First-principles data

Task: estimate the r²SCAN+rVV10 result for amorphous aluminum zinc silicon lanthanum oxide (Zn/(Al+Zn+Si+La) = 0.2, Si/(Al+Zn+Si+La) = 0.18, La/(Al+Zn+Si+La) = 0.1) (remark: a learned potential made the glass).
Answer: ρ 3.792 g/cm³, elastic modulus 106 GPa, average cation coordination number 4.61, mean nearest-neighbour bond distance 1.925 Å and E_form -2.97 eV per atom